Calculated properties

crystal & system & functional & remark & result \\
\hline
additional H atom in a-Ir$_{45}$Ta$_{55}$ & averaged over supercells, no ZPE correction & RPBE on rescaled r2SCAN geometries & the same calculation in r2SCAN missed its lab check on diffusion barriers; for H in metallic glasses such barriers are mostly above the measured ones; a learned potential made the glass & per-atom permeation barrier relative to gaseous H$_2$ 0.63 eV; diffusion barrier 0.89 eV \\
additional H atom in a-TiSi & in one cell, at the highest saddle of the easiest endless path, with nearby atoms Si 1.72, Ti 1.78, Ti 1.80 Å away, without zero-point energy & PBEsol on rescaled r2SCAN geometries & not checked against measurements; for H in metallic glasses such barriers are mostly above the measured ones; a learned potential made the glass & per-atom permeation barrier relative to gaseous H$_2$ 0.51 eV; diffusion barrier 1.19 eV \\
additional O atom in a-W$_{36}$Si$_{14}$N$_{50}$ & in one cell, at the highest saddle of the easiest endless path, with nearby atoms W 2.01, W 2.03, W 2.06, Si 2.11, N 2.23 Å away, without zero-point energy & PBEsol on rescaled r2SCAN geometries & not checked against measurements; for H in metallic glasses such barriers are mostly above the measured ones; a learned potential made the glass & activation energy Q$_p$ for permeation from gaseous triplet O$_2$ on a per-atom basis -0.78 eV; diffusion barrier 3.33 eV \\
additional Cl atom in a-Ta$_{36}$Si$_{14}$N$_{50}$ & in one cell, at the highest saddle of the easiest endless path, with nearby atoms Si 2.12, N 2.29, Ta 2.45, Ta 2.85, Ta 3.09 Å away, without zero-point energy & DFT (r2SCAN) & not checked against measurements; for H in metallic glasses such barriers are mostly above the measured ones; a learned potential made the glass & per-atom permeation barrier relative to gaseous Cl$_2$ 3.94 eV \\